DFT results

With DFT-PBEsol, we obtain for HfSn2O6 in No. 8 a formation energy of -2.26 eV/atom.